Within DFT-r2SCAN, DyRu2Ge2 [I4/mmm] (remark: 4f moments left out) is found to have a net magnetic moment of 0.00 μB/atom. Si4O7Te [P-62c] was studied in DFT-r2SCAN, where its net magnetic moment equals 0.00 μB/atom. Within DFT-r2SCAN, PtCu2Be8Zn [P-4m2] is found to have a net magnetic moment of 0.00 μB/atom. Within DFT-r2SCAN, Ca2TbAu2As2 [R-3m] (remark: 4f moments left out) is found to have a net magnetic moment of 0.00 μB/atom. CsBaTa2O6F [P4/mmm] was studied in DFT-HSE06, where its net magnetic moment equals 0.00 μB/atom. IrCu2Zn [R3m] was studied in DFT-r2SCAN, where its net magnetic moment equals 0.00 μB/atom. Within r2SCAN+rVV10, Bi12TeO20 [I23] is found to have a net magnetic moment of 0.00 μB/atom. Hf7Pd35Te12 [Cmmm] was studied in DFT-r2SCAN, where its net magnetic moment equals 0.00 μB/atom. Within r2SCAN+rVV10, LiMg2InTe4 [I-42m] is found to have a net magnetic moment of 0.00 μB/atom. KIrPtGeAs [Imm2] was studied in DFT-r2SCAN, where its net magnetic moment equals 0.00 μB/atom. Within r2SCAN+rVV10, Bi3O4Cl [P2/c] is found to have a net magnetic moment of 0.00 μB/atom. ScAl2B4 [R-3m] was studied in DFT-r2SCAN, where its net magnetic moment equals 0.00 μB/atom. Ca3Mg8Rh4 [Fm-3m] was studied in DFT-r2SCAN, where its net magnetic moment equals 0.00 μB/atom. Ba2Sr2Ta3NbO14 [Cm] was studied in DFT-r2SCAN, where its net magnetic moment equals 0.00 μB/atom. Mg2ZnBeTe4 [Pm] was studied in r2SCAN+rVV10, where its net magnetic moment equals 0.00 μB/atom. YNi4Ge [Cccm] was studied in DFT-r2SCAN, where its net magnetic moment equals 0.00 μB/atom.